Simulation summary

1. 3C-SiC (F-43m), N interstitial defect, 3C polytype, charge 0, spin 1/2, about C2v symmetry, nucleus: C with 4 Si at 1.85 to 1.89 Å, 2.79 Å from the atom with the most spin, mean of 4 alike: DD-PBE0 on HSE06 geometries isotropic HFCC for ¹³C 15.8 MHz, ¹³C anisotropic hyperfine parameter b (A∥ = a + 2b) 2.71 MHz, site spin magnetisation (Voronoi-cell integration) 0.025 electrons